{"formula": "hexagonal close-packed K", "xc": "DFT-LDA", "remark": "doubtful: it includes the strain energy of another functional's geometry", "energy relative to the bcc structure [meV/atom]": 1.10}
{"formula": "NaLiTa2O6", "sg": "R3", "xc": "SevenNet-l3i5 (machine-learned potential)", "remark": "without LO-TO splitting", "highest zone-center phonon [cm⁻¹]": 904}
{"formula": "AuAg2", "sg": "I4/mmm", "xc": "DFT (PBE)", "volume [Å³ per atom]": 17.9}
{"formula": "ZrTi2Si2Ge", "sg": "Cmmm", "case": "pressurized to 15 GPa", "xc": "DFT (PBEsol)", "density of states within about 0.2 eV of the Fermi level [states/eV per atom]": 0.478}
{"formula": "HfAl", "sg": "P-6m2", "case": "at the lattice parameters of TiAl", "xc": "DFT (PBE)", "density of states within about 0.2 eV of the Fermi level [states/eV per atom]": 0.955, "mean Fermi velocity [10⁵ m/s]": 4.136}
{"formula": "Al2AsSb", "sg": "R3m", "case": "+3.6% shear, axes [0001] and [1-100]", "xc": "GW (G0W0@PBE)", "calculated smallest direct gap [eV]": 1.260}
{"formula": "KBiO2", "sg": "R-3m", "xc": "PBE+D3", "calculated band gap [eV]": 0.95}
{"formula": "LaBiSc2O6", "sg": "I-42m", "xc": "SevenNet-l3i5 (machine-learned potential)", "formation energy [eV per atom]": -2.86}
{"formula": "Cs2ThF6", "sg": "P-62m", "xc": "SevenNet-0 (machine-learned potential)", "lowest optical phonon at the zone centre (negative if imaginary) [cm⁻¹]": 29.48}
{"formula": "RuCo3NiSi10", "sg": "Cm", "case": "pressurized to 12 GPa", "xc": "DFT (r2SCAN)", "volume [Å³ per atom]": 12.3}
{"formula": "HfZrSe2Te2", "case": "ultrathin sheet, strained +3% along both in-plane axes", "xc": "MS2", "remark": "doubtful", "electron affinity [eV]": 4.94}
{"formula": "PbRuO3", "sg": "Pm-3m", "xc": "hybrid DFT (HSE06)", "magnetic moment [μB per atom]": 0.40}